Simulation summary

The vacancy–vacancy complex ($\mathrm{V_{Ga}}$–$\mathrm{V_{N}}$) in hexagonal gallium(III) nitride was studied in HSE06 hybrid DFT, where its total spin moment for q = +1 equals 1 Bohr magnetons, its total spin moment for q = 0 equals 0 Bohr magnetons, its total spin moment for q = -1 equals 1 Bohr magnetons and its total spin moment for q = -2 equals 0 Bohr magnetons. Al at the Ti position ($\mathrm{Al_{Ti}}$) in monoclinic Ti$_{3}$Sr$_{2}$O$_{8}$ (C2/m) (Wyckoff position 2a (0, 0, 0)) was studied in r2SCAN with HSE06 band edges (remark: further charges may be stable), where its emission bandwidth at 300 K for electron capture by a center of charge 0 equals 0.81 eV.